Compound & Space group & Theory & Result \\
\hline
trigonal Pt$_2$Ni$_3$Sn$_4$ & P3m1 & MACE-MPA-0 (machine-learned potential) & G$_{VRH}$ 44.86 GPa; modulus of elasticity (Hill average) 119.3 GPa; elastic constant C$_{11}$ 179.9 GPa; elastic constant C$_{12}$ 105.6 GPa; elastic constant C$_{13}$ 69.91 GPa; elastic constant C$_{33}$ 199.7 GPa \\
MnTiSb2 & P-3m1 & PET-OMat-S (machine-learned potential) & min. optical phonon freq. at Γ (imag. as negative) 130.4 cm^-1 \\